Computed values

With MS2, we obtain for 51R-SiC (R3m) a theoretical minimum direct band gap of 3.416 eV. In the lab, SiC (cubic, F-43m) shows a smallest direct gap of 6.0 eV (300 K).
Calculations on MgZn5O6 (R3) (at 2 GPa) with PBE yield a theoretical VBM–CBM gap of 1.19 eV.
With PBEsol, we obtain for NbTi₃Si₈ (Pmm2) (+2% uniaxial strain along [100]) a unit cell dimension a of 3.590 Å, a unit cell dimension b of 3.549 Å, a cell length c of 13.38 Å, a theoretical density of 4.493 g/cm3, an average distance from each atom to its closest neighbor of 2.506 Å and a minimum first-shell distance around Si of 2.398 Å.
Calculations on BaPbTi2O6 (P4/mmm) with r2SCAN yield a theoretical density of 7.123 g/cm3, an average distance from each atom to its closest neighbor of 2.141 Å, a unit cell dimension a of 3.971 Å, a cell length c of 7.929 Å and an average Ti-site bond length (6 nearest neighbors) of 1.984 Å.
Calculations on Nb₂CN (Pmm2) (-1% biaxial strain in the (100) plane) with PBE yield an atomic volume of 11.1 Å^3/atom.
With r2SCAN, we obtain for CsLiCu2I6 (I-4m2) (at 1.5 GPa) an atomic volume of 34.2 Å^3/atom.
With rev-vdW-DF2, we obtain for RuO₄ (C2/c) (at 2 GPa) (remark: doubtful) a m_h* (harmonic average over directions) of 2.108 m_0.
Calculations on Fe7Co (Im-3m) (-2% uniaxial strain along [110]) with PBE yield a net magnetic moment μ of 2.28 Bohr magnetons per atom.
With PBE, we obtain for CoNi3Ge2Si2 (Pm) an atomic volume of 12.9 Å^3/atom.
With PBE, we obtain for Mg₂CdO₃ (Immm) a theoretical density of 5.214 g/cm3, an average distance from each atom to its closest neighbor of 2.134 Å, a unit cell dimension a of 3.118 Å, a unit cell dimension b of 4.502 Å, a cell length c of 9.484 Å and an average Cd-site bond length (6 nearest neighbors) of 2.321 Å.
With r2SCAN, we obtain for TaTiC2 (P-6m2) a density of states N(E) averaged over approximately E_F ± 0.4 eV of 0.411 states/eV per atom.
Calculations on Al₃GaO₆ (R3̄) with PBE yield a total energy with respect to the R3-ordered phase of 1.290 meV/atom.
Calculations on Cu₂CdSnTe₄ (I4̄2m) with PBEsol yield an atomic volume of 29.5 Å^3/atom.
Calculations on FeRuCo₂Ni₂ (Pm) (-1% uniaxial strain along [010]) with PET-OMat-S (machine-learned potential) yield an atomic volume of 11.4 Å^3/atom.
With SevenNet-0 (machine-learned potential), we obtain for GaAl₂AsSb₂ (P3m1) (-1.5% biaxial strain in the (0001) plane) an atomic volume of 27.2 Å^3/atom.
With HSE06, we obtain for WS3 (P4/ncc) a theoretical VBM–CBM gap of 1.50 eV.